DFT results

β-GaTe, Ga-site P (P(Ga)), 25% P substitution / rVV10 / electronic density of states near the Fermi level (within about 0.4 eV) 0.253 states/eV per atom
RuRh4Pt4 [I4/mmm, #139] / DFT (PBEsol) / average volume per atom 14 Å^3/atom
WCo [R-3m], (10-10) surface, 5.4 Å film / DFT (PBEsol) / net magnetization 0.4 μ_B/atom
ordered Ta0.5Nb0.5Mo [P4/mmm, #123], Ta-site Zr (Zr(Ta)), 1-in-8 replacement / r2SCAN meta-GGA / substitutional energy 0.7 eV
Ta4V9 [R-3m, #166], vanadium-site Mn (Mn(V)) (6-fold site), 1-in-36 replacement / r2SCAN meta-GGA / substitutional energy -0.3 eV
(100) TiPdNiAu surface [I-4m2, #119], slab thickness = 9.6 Å / optB86b-vdW / electronic density of states near the Fermi level (within about 0.2 eV) 0.814 states/eV per atom
B2 LaIn / vdW-DF-cx / electronic density of states near the Fermi level (within about 0.4 eV) 0.766 states/eV per atom
Ca4MgTe5 [R-3m] / HSE06 hybrid DFT / heat of formation -1.6 eV atom⁻¹
CdSnAsSb [Cc, #9] / r2SCAN+D3(BJ)-ATM / heat of formation -0.1 eV atom⁻¹
Ir3B2 [Fdd2] / DFT (PBEsol) / theoretical VBM–CBM gap 0.0 eV
(11-20) ordered LaP0.5As0.5 surface [R-3m, #166], slab thickness = 8.5 Å / r2SCAN meta-GGA / surface energy γ 1.2 J m⁻²
Co2Ni2InSb [P-6m2], neutral In-on-Co antisite, 36-atom cell / DFT (PBEsol) (remark: not the ground state) / electronic density of states near the Fermi level (within about 0.4 eV) 0.898 states/eV per atom / spin polarization near the Fermi level -39.69 % / maximum local spin moment 1.163 μB
(11-20) Ti2Mo3 surface [R-3m, #166], slab thickness = 13.2 Å / r2SCAN meta-GGA / surface energy γ 2.5 J m⁻²
MgSc3Ru2 [P4/mmm], (110) surface, 4.5 Å film / vdW-DF2 / theoretical VBM–CBM gap 0.0 eV
(100) Ba2SrCl6 surface [Immm, #71], slab thickness = 10.1 Å / PET-OMat-S (machine-learned potential) / surface energy γ 0.2 J m⁻²
(110) Heusler TiFe2Si surface, slab thickness = 9.9 Å / r2SCAN meta-GGA / surface energy γ 3.0 J m⁻²
Ga5AlN3As3 [P3m1, #156], Ga-site Zn (Zn(Ga)) (site 5 of 5), 1-in-15 replacement / DFT (PBEsol) (remark: doubtful: the cell isn't fully relaxed) / substitutional energy 0.0 eV
NbVGe2Sb2 [P4mm, #99] / PBEsol+DMFT / largest screened d-shell local moment in the paramagnetic phase 0.223 μB / maximum short-time (τ = 0) d-shell moment 1.872 μB
(010) Ag6ZnGa5 surface [C2/m, #12], slab thickness = 13.1 Å / r2SCAN meta-GGA / electronic density of states near the Fermi level (within about 0.2 eV) 0.318 states/eV per atom
AlCu [P2_1/m, #11] / HSE12 / theoretical VBM–CBM gap 0.0 eV [measured: AlCu (C2/m): band gap 0 eV (metallic, no gap)]
VW2B2 [P4/mbm, #127], vanadium-site Ti (Ti(V)), 1-in-6 replacement / DFT (PBEsol) / substitutional energy -0.1 eV
TiRh4Zn2Al [P4/mmm, #123], Ti-site Hf (Hf(Ti)), 1-in-4 replacement / r2SCAN meta-GGA / unit-cell edge length a 4.248 Å / unit-cell parameter c 6.058 Å / average distance from the dopant site to its 8 nearest neighbors 2.667 Å / change in cell volume per atom 1.216 %
ordered BaRuAs0.75P0.25 [I4mm, #107] / DFT (PBEsol) / electronic density of states near the Fermi level (within about 0.4 eV) 0.689 states/eV per atom / Hill-averaged shear modulus G_H 20.36 GPa / E_VRH 50.50 GPa / frequency of the highest optical mode at Γ in the computed cell 364.7 1/cm / mixing enthalpy with respect to P4/nmm BaRuP and P4/nmm BaRuAs 0.826 meV atom⁻¹ / ν_H 0.240
Mn2TiCrTe6 [R3, #146], Mn-site Bi (Bi(Mn)) (next to 6 Te and 1 Ti), 1-in-8 replacement / mBEEF / electronic density of states near the Fermi level (within about 0.4 eV) 0.464 states/eV per atom / spin polarization near the Fermi level 7.84 % / net magnetic moment of the simulation cell (spin only) 7.375 μB / maximum local spin moment 4.002 μB
Hg3Zn5Te8 [Cm], Al substituting for Zn (site 3 of 4), 1 in 10 / WC (remark: doubtful: it includes the strain energy of another functional's geometry) / substitutional energy 0.5 eV
CdAs2 [P41212], (001) surface, 15.4 Å film / DFT-LDA (remark: doubtful: it includes the strain energy of another functional's geometry) / surface energy γ 0.4 J m⁻²
Pb3Zr2TiO9 [P3m1], neutral Pb vacancy (site 1 of 3), 30-atom cell / DFT (PBEsol) (remark: doubtful: the moment doesn't fit the electron count, so bands are partly filled on this k-mesh) / theoretical maximum gap around the Fermi energy 2.896 eV / theoretical energy separation between the highest filled and lowest empty states 0.000 eV
HfSc2Ru4In [C2/m] / PET-OMat-S (machine-learned potential) / mixing enthalpy with respect to R-3m Hf3Ru4In and R-3m Sc3Ru4In -20.10 meV atom⁻¹
Fe2Co3PdPt [Cm, #8] / EAM (force field) / Hill-averaged shear modulus G_H 46.33 GPa / E_VRH 127.8 GPa / frequency of the highest optical mode at Γ in the computed cell 270.6 1/cm / ν_H 0.380 / longitudinal wave speed c_L in a polycrystal 4.559 km/s / polycrystalline transverse sound velocity 2.007 km/s
VSiTe [P4/nmm, #129], Te-site I (I(Te)), 1-in-8 replacement / optB88-vdW / electronic density of states near the Fermi level (within about 0.4 eV) 0.620 states/eV per atom
Y4IrIn [F-43m, #216], Ir-site Rh (Rh(Ir)), 1-in-4 replacement / HSE06 hybrid DFT / electronic density of states near the Fermi level (within about 0.4 eV) 0.614 states/eV per atom
MgAg5Zn [P4/mmm, #123] / DFT (PBEsol) / electronic density of states near the Fermi level (within about 0.4 eV) 0.311 states/eV per atom